First-principles data

DFT-PBE gives rhombohedral ZrHf2GeO8 (R3m) a cell volume per atom of 10.7 Å^3/atom.
rev-vdW-DF2 predicts that PbBr2 (Cmce) (+1% biaxial strain in the (001) plane, other dimensions held) has a ⟨d_NN⟩ of 3.059 Å, a shortest Pb–neighbor distance in the first coordination shell of 3.059 Å and a largest Pb–ligand distance in the first coordination shell of 3.069 Å.
PET-MAD-S 1.6 (machine-learned potential) gives tetragonal ordered Ta0.5Nb0.5Ru3 (P4/mmm) a cell volume per atom of 14.6 Å^3/atom.
In the lab, Ta2Cd2O7 (Fd-3m) shows a band gap of 3.35 eV. PBE0@PBE gives cubic Ta2Cd2O7 (Fd-3m) a calculated bandgap of 4.28 eV.